First-principles data

Within r2SCAN+rVV10, BaFMgSb in P4/nmm, #129 is found to have an enthalpy of formation of -2.22 eV per atom.
AlCsS4Zn2 in Ima2, #46 was studied in hybrid DFT (HSE06), where its theoretical Eg equals 4.50 eV.
Within DFT (r2SCAN), L21 InMnPd2 is found to have a magnetic moment of 1.11 μB per atom.
1T-S2V was studied in DFT-PBE, where its enthalpy of formation equals -0.87 eV per atom.
sulfur in −1%-strained Al38Ga10N48 was studied in VASP (PBEsol, Makov-Payne), where its depth of E(+/−) equals -0.435 eV and its photoionisation energy equals 0.386 eV.
Within our DFT code (PBEsol), WSe2: monolayer WSe2 with 3 Si added and 2 Se removed, structure accbe0 is found to have an energy difference ΔE with respect to the starting configuration of -1.73 eV.
BaGd2O4 in Pnma, #62 was studied in DFT (r2SCAN), where its enthalpy of formation equals -3.48 eV per atom.
Within DFT (r2SCAN), CaLaSi2 in Amm2 is found to have a magnetic moment of 0.00 μB per atom.